Calculated properties

| formula | space group | system | method | exfoliation energy per unit area from dispersion-uncorrected HSE06 [meV/Å^2] |
|---|---|---|---|---|
| Co1 Mo1 O6 Te1 | P21212 | scheme: MBD-FI, parts: layers | HSE06 without dispersion (on r2SCAN+U+rVV10's structures) | 1.9 |